At the HSE06 hybrid DFT level, the (11-20) facet of La2Ni2AsP (No. 187) (4.1 Å film) (remark: doubtful: this k-mesh is coarse for a metal) shows an electron affinity (EA) of 2.75 eV.

At the HSE03 level, the (111) facet of Ti3In (No. 221) (4.7 Å film) shows a calculated bandgap energy of 0.00 eV.

According to HSEsol, the (11-20) facet of TiCoSi4 (No. 166) (5.4 Å film) has a calculated bandgap energy of 0.00 eV.

According to r2SCAN meta-GGA, SrAgTaS4 (No. 11) has a smallest interatomic separation of 2.274 angstrom.